Calculated properties

Within r²SCAN+rVV10, a slab model of the orthorhombic Pca21 ZrO2 (010) surface (free-standing, 7 cation layers) (bare slab, polar direction along c) (remark: not checked against measurements) is found to have an average bond length of 2-fold coordinated O at the surface with the lower vacuum level of 1.99 Å, an average net charge from Bader partitioning for oxygen bonded to 2 cations at the surface with the lower vacuum energy level of -1.23 e, an average bond length of 4-fold coordinated O at the surface with the lower vacuum level of 2.23 Å and an average net charge from Bader partitioning for oxygen bonded to 4 cations at the surface with the lower vacuum energy level of -1.38 e.
Within r²SCAN+rVV10, an isolated slab with 4 metal-atom layers built from bulk P21/c Hf0.5Zr0.5O2 in the (111) orientation (bare, with alternating planes of hafnium and zirconium) (remark: not checked against measurements) is found to have an average bond length of 2-fold coordinated surface O of 2.00 Å, a mean QTAIM charge of surface O with 2 nearest-neighbour cations of -1.26 e, an average bond length of 3-fold coordinated surface O of 2.15 Å, a mean QTAIM charge of surface O with 3 nearest-neighbour cations of -1.33 e, an average bond length of 4-fold coordinated surface O of 2.21 Å and a mean QTAIM charge of surface O with 4 nearest-neighbour cations of -1.35 e.
Within r²SCAN+rVV10, a substrate-free HfO2 film 8 cation layers thick, cut parallel to the (100) plane of the antipolar Pbca crystal (pristine surface, indexed using lattice parameters 10.0, 5.2 and 5.0 Å) (remark: not checked against measurements) is found to have an average bond length of 2-fold coordinated surface O of 1.98 Å, a mean QTAIM charge of surface O with 2 nearest-neighbour cations of -1.23 e, an average bond length of 4-fold coordinated surface O of 2.21 Å and a mean QTAIM charge of surface O with 4 nearest-neighbour cations of -1.36 e.